r2SCAN+rVV10 predicts that ZnICl (Cmmm) has an electron effective mass for density of states calculations of 0.34 m_0, an effective conduction band density of states (300 K) of 4.9e+18 cm^-3, an energy separation between the two lowest conduction bands of 0.75 eV, an effective mass (holes) of 1.7 m_0, a density of states effective mass of holes of 3.9 m_0 and an effective density of states in the valence band at 300 K of 1.9e+20 cm^-3. r2SCAN+rVV10 predicts that K2Sc2NpSe6 (C2/m, No. 12) has an electron effective mass for density of states calculations of 5.5 m_0, an effective conduction band density of states (300 K) of 3.3e+20 cm^-3, an energy separation to the next conduction band of the same spin of 0.00 eV, an effective mass (holes) of 5.5 m_0, a density of states effective mass of holes of 7.0 m_0 and an effective density of states in the valence band at 300 K of 4.7e+20 cm^-3. r2SCAN+rVV10 predicts that RbSrBrCl2 (P4/mbm) has an electron effective mass for density of states calculations of 0.41 m_0, an effective conduction band density of states (300 K) of 6.6e+18 cm^-3, an energy separation between the two lowest conduction bands of 0.78 eV, an effective mass (holes) of 3.8 m_0, a density of states effective mass of holes of 8.6 m_0 and an effective density of states in the valence band at 300 K of 6.4e+20 cm^-3. r2SCAN+rVV10 gives K3Bi3SnS8 (R-3m, No. 166) an electron effective mass for density of states calculations of 0.53 m_0, an effective conduction band density of states (300 K) of 9.8e+18 cm^-3, an energy separation between the two lowest conduction bands of 0.49 eV, an effective mass (holes) of 2.0 m_0, a density of states effective mass of holes of 8.4 m_0 and an effective density of states in the valence band at 300 K of 6.1e+20 cm^-3. r2SCAN meta-GGA predicts that Zn2B2O5 (P-1, No. 2) has an electron effective mass for density of states calculations of 0.44 m_0, an effective conduction band density of states (300 K) of 7.4e+18 cm^-3, an energy separation between the two lowest conduction bands of 1.90 eV, an effective mass (holes) of 6.2 m_0, a density of states effective mass of holes of 16 m_0 and an effective density of states in the valence band at 300 K of 1.5e+21 cm^-3. r2SCAN+rVV10 predicts that C14H16MgN2O12 (P-1) has an electron effective mass for density of states calculations of 13 m_0, an effective conduction band density of states (300 K) of 1.2e+21 cm^-3, an energy separation between the two lowest conduction bands of 0.00 eV, an effective mass (holes) of 8.6 m_0, a density of states effective mass of holes of 7.5 m_0 and an effective density of states in the valence band at 300 K of 5.1e+20 cm^-3. r2SCAN+rVV10 predicts that Cs3K2AgCl6 (C2/m, No. 12) has an electron effective mass for density of states calculations of 0.45 m_0, an effective conduction band density of states (300 K) of 7.5e+18 cm^-3, an energy separation between the two lowest conduction bands of 1.65 eV, a density of states effective mass of holes of 20 m_0, an effective density of states in the valence band at 300 K of 2.2e+21 cm^-3 and an E(VB) − E(VB−1) of 0.09 eV. r2SCAN+rVV10 predicts that C30H36Cl4Mn2N6 (P-1, No. 2) has an electron effective mass for density of states calculations of 6.0 m_0, an effective conduction band density of states (300 K) of 3.7e+20 cm^-3, an energy separation to the next conduction band of the same spin of 0.02 eV, a separation between Ec↑ and Ec↓ of 0.08 eV, an effective mass (holes) of 40 m_0 and a density of states effective mass of holes of 9.4 m_0. r2SCAN+rVV10 gives C18H20Br2N4O6 (P-1) an electron effective mass for density of states calculations of 5.8 m_0, an effective conduction band density of states (300 K) of 3.5e+20 cm^-3, an energy separation between the two lowest conduction bands of 0.24 eV, an effective mass (holes) of 12 m_0, a density of states effective mass of holes of 9.3 m_0 and an effective density of states in the valence band at 300 K of 7.1e+20 cm^-3. r2SCAN+U predicts that MgFeAlO4 (P4122, No. 91) has an electron effective mass for density of states calculations of 19 m_0, an effective conduction band density of states (300 K) of 2.1e+21 cm^-3, an energy separation to the next conduction band of the same spin of 0.00 eV, an effective mass (holes) of 2.4 m_0, a density of states effective mass of holes of 6.3 m_0 and an effective density of states in the valence band at 300 K of 3.9e+20 cm^-3. r2SCAN meta-GGA gives BaTiS3 (Cc, No. 9) an electron effective mass for density of states calculations of 0.91 m_0, an effective conduction band density of states (300 K) of 2.2e+19 cm^-3, an energy separation between the two lowest conduction bands of 0.91 eV, an effective mass (holes) of 0.96 m_0, a density of states effective mass of holes of 1.1 m_0 and an effective density of states in the valence band at 300 K of 3e+19 cm^-3. r2SCAN meta-GGA predicts that Cs2Sn2Ge2O7 (P-3m1, No. 164) has an electron effective mass for density of states calculations of 1.1 m_0, an effective conduction band density of states (300 K) of 3e+19 cm^-3, an energy separation between the two lowest conduction bands of 1.78 eV, an effective mass (holes) of 4.2 m_0, a density of states effective mass of holes of 9.0 m_0 and an effective density of states in the valence band at 300 K of 6.8e+20 cm^-3. r2SCAN meta-GGA predicts that MgZnO2 (P3m1) has an electron effective mass for density of states calculations of 0.29 m_0, an effective conduction band density of states (300 K) of 3.8e+18 cm^-3, an effective mass (holes) of 3.5 m_0, a density of states effective mass of holes of 5.6 m_0, an effective density of states in the valence band at 300 K of 3.4e+20 cm^-3 and an E(VB) − E(VB−1) of 0.00 eV. r2SCAN+rVV10 predicts that Ca2PbUS6 (R3, No. 146) has an electron effective mass for density of states calculations of 35 m_0, an effective conduction band density of states (300 K) of 5.1e+21 cm^-3, an energy separation between the two lowest conduction bands of 0.22 eV, an effective mass (holes) of 1.2 m_0, a density of states effective mass of holes of 1.1 m_0 and an effective density of states in the valence band at 300 K of 2.8e+19 cm^-3. r2SCAN meta-GGA gives Zn3B7O13F (R3c) an electron effective mass for density of states calculations of 0.67 m_0, an effective conduction band density of states (300 K) of 1.4e+19 cm^-3, an energy separation between the two lowest conduction bands of 1.11 eV, an effective mass (holes) of 6.9 m_0, a density of states effective mass of holes of 9.5 m_0 and an effective density of states in the valence band at 300 K of 7.4e+20 cm^-3. r2SCAN meta-GGA gives CsAl3P6O20 (Aea2, No. 41) an electron effective mass for density of states calculations of 0.52 m_0, an effective conduction band density of states (300 K) of 9.5e+18 cm^-3, an energy separation between the two lowest conduction bands of 0.97 eV, an effective mass (holes) of 5.2 m_0, a density of states effective mass of holes of 4.8 m_0 and an effective density of states in the valence band at 300 K of 2.6e+20 cm^-3. r2SCAN+rVV10 gives Rb3PaNp3S8 (R-3m, No. 166) an electron effective mass for density of states calculations of 0.36 m_0, an effective conduction band density of states (300 K) of 5.3e+18 cm^-3, an energy separation to the next conduction band of the same spin of 0.17 eV, a separation between Ec↑ and Ec↓ of 0.47 eV, an effective mass (holes) of 18 m_0 and a density of states effective mass of holes of 11 m_0. r2SCAN meta-GGA gives RaBe3O4 (P-62c, No. 190) an electron effective mass for density of states calculations of 0.43 m_0, an effective conduction band density of states (300 K) of 7.1e+18 cm^-3, an energy separation between the two lowest conduction bands of 0.38 eV, an effective mass (holes) of 1.4 m_0, a density of states effective mass of holes of 2.3 m_0 and an effective density of states in the valence band at 300 K of 8.9e+19 cm^-3. r2SCAN meta-GGA predicts that CuBSeS (Cc, No. 9) has an electron effective mass for density of states calculations of 0.46 m_0, an effective conduction band density of states (300 K) of 7.8e+18 cm^-3, an energy separation between the two lowest conduction bands of 1.11 eV, an effective mass (holes) of 0.49 m_0, a density of states effective mass of holes of 0.66 m_0 and an effective density of states in the valence band at 300 K of 1.3e+19 cm^-3. r2SCAN meta-GGA predicts that CaPbTeO6 (P312, No. 149) has an electron effective mass for density of states calculations of 0.43 m_0, an effective conduction band density of states (300 K) of 7.2e+18 cm^-3, an energy separation between the two lowest conduction bands of 2.78 eV, an effective mass (holes) of 6.3 m_0, a density of states effective mass of holes of 8.9 m_0 and an effective density of states in the valence band at 300 K of 6.7e+20 cm^-3. r2SCAN+U gives melilite-type Ba2CoSi2O7 an electron effective mass for density of states calculations of 2.3 m_0, an effective conduction band density of states (300 K) of 8.8e+19 cm^-3, an energy separation to the next conduction band of the same spin of 0.00 eV, an effective mass (holes) of 15 m_0, a density of states effective mass of holes of 12 m_0 and an effective density of states in the valence band at 300 K of 1e+21 cm^-3. r2SCAN+rVV10 predicts that Cs2TiIBr5 (I4mm) has an electron effective mass for density of states calculations of 5.9 m_0, an effective conduction band density of states (300 K) of 3.6e+20 cm^-3, an energy separation between the two lowest conduction bands of 0.00 eV, an effective mass (holes) of 1.2 m_0, a density of states effective mass of holes of 2.2 m_0 and an effective density of states in the valence band at 300 K of 8.2e+19 cm^-3. r2SCAN+U predicts that LaCoO3 (R-3c) has an electron effective mass for density of states calculations of 2.1 m_0, an effective conduction band density of states (300 K) of 7.7e+19 cm^-3, an energy separation between the two lowest conduction bands of 0.14 eV, a separation between Ec↑ and Ec↓ of 0.18 eV, an effective mass (holes) of 2.1 m_0 and a density of states effective mass of holes of 2.3 m_0. r2SCAN meta-GGA gives Ag6InF12 (R-3, No. 148) an electron effective mass for density of states calculations of 11 m_0, an effective conduction band density of states (300 K) of 8.9e+20 cm^-3, an energy separation to the next conduction band of the same spin of 0.00 eV, a separation between Ec↑ and Ec↓ of 1.90 eV, an effective mass (holes) of 8.9 m_0 and a density of states effective mass of holes of 12 m_0. r2SCAN+rVV10 gives C18H12O4S4 (P-1, No. 2) an electron effective mass for density of states calculations of 4.3 m_0, an effective conduction band density of states (300 K) of 2.2e+20 cm^-3, an energy separation between the two lowest conduction bands of 0.33 eV, an effective mass (holes) of 2.5 m_0, a density of states effective mass of holes of 4.4 m_0 and an effective density of states in the valence band at 300 K of 2.3e+20 cm^-3. r2SCAN+rVV10 gives La2H2ICl3 (P3m1) an electron effective mass for density of states calculations of 6.5 m_0, an effective conduction band density of states (300 K) of 4.2e+20 cm^-3, an energy separation between the two lowest conduction bands of 0.09 eV, an effective mass (holes) of 3.0 m_0, a density of states effective mass of holes of 6.7 m_0 and an effective density of states in the valence band at 300 K of 4.4e+20 cm^-3. r2SCAN meta-GGA predicts that Rb3Ac2InO6 (C2/m) has an electron effective mass for density of states calculations of 0.38 m_0, an effective conduction band density of states (300 K) of 5.9e+18 cm^-3, an energy separation between the two lowest conduction bands of 2.02 eV, an effective mass (holes) of 2.4 m_0, a density of states effective mass of holes of 6.5 m_0 and an effective density of states in the valence band at 300 K of 4.2e+20 cm^-3. r2SCAN+rVV10 gives CaMn2Sb2 (P-3m1) an electron effective mass for density of states calculations of 2.7 m_0, an effective conduction band density of states (300 K) of 1.1e+20 cm^-3, an energy separation to the next conduction band of the same spin of 0.65 eV, an effective mass (holes) of 0.41 m_0, a density of states effective mass of holes of 0.78 m_0 and an effective density of states in the valence band at 300 K of 1.7e+19 cm^-3. r2SCAN+rVV10 gives C4H10N8O6 (P-1, No. 2) an electron effective mass for density of states calculations of 13 m_0, an effective conduction band density of states (300 K) of 1.2e+21 cm^-3, an energy separation between the two lowest conduction bands of 0.04 eV, an effective mass (holes) of 9.1 m_0, a density of states effective mass of holes of 5.9 m_0 and an effective density of states in the valence band at 300 K of 3.6e+20 cm^-3. r2SCAN+rVV10 predicts that BaCaAsCl (R3m, No. 160) has an electron effective mass for density of states calculations of 1.2 m_0, an effective conduction band density of states (300 K) of 3.1e+19 cm^-3, an energy separation between the two lowest conduction bands of 2.06 eV, an effective mass (holes) of 2.8 m_0, a density of states effective mass of holes of 4.5 m_0 and an effective density of states in the valence band at 300 K of 2.4e+20 cm^-3. r2SCAN meta-GGA predicts that AuGeP (R3m, No. 160) has an electron effective mass for density of states calculations of 0.60 m_0, an effective conduction band density of states (300 K) of 1.2e+19 cm^-3, an energy separation between the two lowest conduction bands of 1.79 eV, an effective mass (holes) of 0.34 m_0, a density of states effective mass of holes of 0.96 m_0 and an effective density of states in the valence band at 300 K of 2.3e+19 cm^-3. r2SCAN+rVV10 gives N3S3F3 (R-3, No. 148) an electron effective mass for density of states calculations of 9.1 m_0, an effective conduction band density of states (300 K) of 6.9e+20 cm^-3, an energy separation between the two lowest conduction bands of 0.00 eV, an effective mass (holes) of 6.9 m_0, a density of states effective mass of holes of 12 m_0 and an effective density of states in the valence band at 300 K of 1.1e+21 cm^-3.